- gaseous NbF3Cl2⁻, doublet, anion of: dichlorotrifluoroniobium: ωB97X-D3(BJ) shortest Nb–F bond length (central atom to ligand) 1.873 Å, center-to-ligand d_max(Nb–F) 1.897 Å, centre-to-ligand Nb–Cl distance 2.432 Å, Cl–Nb–Cl angle 177 °, smallest Cl–Nb–F bond angle 88 °, widest Cl–Nb–F angle 91 °